Calculated properties

## trigonal PbGeBr6 (P312, no. 149)
MS2 results
remark: doubtful: it includes the strain energy of another functional's geometry
ΔH_f: -0.69 eV per atom

## tetragonal Cu3Fe3Sb2 (P-4m2, no. 115)
r2SCAN results
ΔH_f: 0.20 eV per atom